Simulation summary

gas-phase silylation reaction MoO2F2 + SiHCl3 → MoO2(SiCl3)F + HF by ωB97M-V//ωB97X-D3(BJ) => quantum tunnelling correction factor at 100 °C from the Eckart model for the highest transition state 2.2, quantum tunnelling correction factor at 200 °C from the Eckart model for the highest transition state 1.6, quantum tunnelling correction factor at 300 °C from the Eckart model for the highest transition state 1.4, quantum tunnelling correction factor at 400 °C from the Eckart model for the highest transition state 1.3
neutral Ca atom interacting with a neutral Tl atom in vacuum, lowest electronic state found, head-on collision, vs. center-of-mass energy by scalar-relativistic Hartree-Fock (remark: not checked against measurements; lacks spin-orbit coupling, which matters here) => minimum approach distance at an energy of 1 eV 2.548 Å, minimum approach distance at an energy of 3 eV 2.216 Å, minimum approach distance at an energy of 10 eV 1.847 Å, minimum approach distance at an energy of 30 eV 1.507 Å, minimum approach distance at an energy of 100 eV 1.163 Å
InGaZnO4 (amorphous, low density, 4.75 g/cm³), Ga atom (neighbours O at 1.85, 1.85 and 1.88 Å; H at 1.64 Å; nearest metal Ga at 3.03 Å; 1.64 Å from the defect) at an O vacancy holding two H (charge +2; as one H on metal and a hydroxyl; the missing O was bonded to 1 In, 1 Ga and 1 Zn; nearest metals Ga at 1.8 Å, In at 2.1 Å, Zn at 2.6 Å, Ga at 3.1 Å and Zn at 3.8 Å) by LAK on r2SCAN geometries (remark: such values missed their lab check; a learned potential made the glass) => nuclear quadrupole coupling constant C_Q of ⁷¹Ga 11.2 MHz, η_Q 0.55
gaseous Al(NMe2)3, name: tris(dimethylamido)aluminium by B2GP-PLYP-D3(BJ)//ωB97X-D3(BJ) (remark: not checked against measurements) => adiabatic ionization potential 7.50 eV
electron-induced loss of a singly charged oxygen cation from gas-phase OsOCl4 leaving neutral OsCl4 and 2 free electrons by B2GP-PLYP-D3(BJ)//ωB97X-D3(BJ) (remark: not checked against measurements; a ground state's spin is unsure) => thermodynamic energy threshold E_thr at 0 K 18.80 eV
otherwise clean Ge(001)-2×1 with an in-plane strain of +1.5%, reaction SiH2* → SiH* + H* (decomposition of an adsorbed fragment; the group's H moves to a surface Ge atom that is bonded to its site) bridging neighbouring atoms of two dimers in one row (Ge and Ge), 2.64 nm² surface cell by r2SCAN+rVV10 (remark: not checked against measurements) => reaction energy to the product, at the best site found -0.38 eV
amorphous oxide with a metal composition of In:Ga:Zn = 5:1:3, O atom (bonded to 4 In; 3.31 Å from the defect) at an O vacancy holding one H (charge -1; as H on metal; the missing O was bonded to 1 Ga and 2 Zn; nearest metals In at 1.6 Å, In at 1.8 Å, Zn at 1.9 Å, Zn at 3.5 Å and In at 3.6 Å) by DFT-r2SCAN (remark: such values missed their lab check; a learned potential made the glass; it may ionize in a larger cell; metals trap two of the electrons, and in HSE06 such forms are almost never as stable as charge +1) => ¹⁷O quadrupolar coupling constant C_Q 2.76 MHz, η_Q 0.47
normal O site near the interface of an amorphous HfO2 film on amorphous In2O3, 2.0 Å into the amorphous HfO2 from interface 1, total charge +1, reaction: O-H → H on another O, sought towards the channel's middle by DFT-r2SCAN (remark: one path at one site in one model; only H's modes are counted; not checked against measurements) => vibrational zero-point term in the forward activation barrier for ¹H -0.140 eV, zero-point energy of the transition state minus that of the reactant state, with deuterium -0.099 eV, ZPVE correction to the reverse reaction barrier with H -0.125 eV, zero-point shift of the backward barrier, ²H -0.088 eV, reaction-energy shift from zero-point motion for ¹H -0.016 eV, zero-point vibrational energy (ZPVE) correction to the energy of reaction, deuterium case -0.011 eV
atomic Cl adsorbed on Si-terminated tetragonal MoSi2(112) by rev-vdW-DF2 => adsorption-induced change in zero-point energy 0.03 eV, q_Bader(ads) -0.74 e, Δφ on adsorption at 1.24 nm² per adsorbate 0.27 eV, wavenumber of the stiffest harmonic adsorbate mode 313 cm⁻¹
non-crystalline Ga-Zn oxide of metal composition Ga:Zn = 1:5, O atom (bonded to 1 Ga and 3 Zn; 2.67 Å from the defect) at an O vacancy holding two H (charge +2; as one H on metal and a hydroxyl; the missing O was bonded to 4 Zn; nearest metals Zn at 2.1 Å, Zn at 2.2 Å, Zn at 2.3 Å, Zn at 2.8 Å and Zn at 3.7 Å) by HSE06 on r2SCAN geometries (remark: such values missed their lab check; a learned potential made the glass) => ¹⁷O quadrupolar coupling constant C_Q 2.47 MHz
SiH2F2 adsorbate on IrSi(011) with Si termination, indexed with axes b < a < c by rev-vdW-DF2 (remark: some starts fell apart, so it may be short-lived) => longest F-Si bond length in the adsorbate 1.61 Å, Si–H bond distance in the adsorbate 1.48 Å
Si3H8* → SiH3SiHSiH3* + H* on the Si-terminated NbSi2(10-12) surface by r2SCAN+rVV10//rev-vdW-DF2 (remark: the same calculation in rev-vdW-DF2 missed its lab check; it probably has a faster way to split) => activation energy from the adsorbed reactant 0.13 eV, energy of the activated complex relative to the reactant in the gas phase -1.47 eV
gas-phase reaction BH2(OEt) → BH + EtOH by ωB97M-V//PBE0-D3(BJ) (remark: not checked against measurements) => enthalpy of reaction at 298 K 500.0 kJ/mol, Gibbs free energy of reaction at 298 K and 1 bar 459 kJ/mol, Gibbs free energy of reaction at 500 K and 1 bar 429 kJ/mol, Gibbs free energy of reaction at 700 K and 1 bar 399 kJ/mol
clean (110) facet of W, MoCl5 adsorbed on a full inhibitor layer of (dimethylamino)trimethylsilane (bound by SiMe3(NMe2) → SiC5H14N* + ½ H2; 2.0 per nm²), less one molecule per cell,, supercell area 1.48 nm², p_gas = 10 Pa by transition-state theory on r2SCAN+rVV10 (remark: not checked against measurements; with estimated vibrations) => log10 θ_eq of the intact molecule at 400 °C, neglecting reactions 0.0
scission of surface-bound CHNH into surface-bound CH and NH on Cu(111) by harmonic transition-state theory on r2SCAN+rVV10//rev-vdW-DF2 (remark: the same calculation in rev-vdW-DF2 missed its lab check on barriers) => log10(k_1/s⁻¹), forward step, T = 200 °C -2.3, log10(k_1/s⁻¹), forward step, T = 300 °C 0.2, log10(k_1/s⁻¹), forward step, T = 400 °C 2.0, log10 of the site-normalized backward rate constant in s⁻¹ at unit coverages, 300 °C 5.9
the aqueous reaction NH2OH + Si2H6 → SiH3(ONH2) + SiH4, undissociated molecules at 1 mol/L in pure water, no explicit solvent by ωB97M-V/SMD//B3LYP-D4 (remark: checked against only a few measurements) => Δ_rG(25 °C) -74.4 kJ/mol, electronic reaction energy -71.8 kJ/mol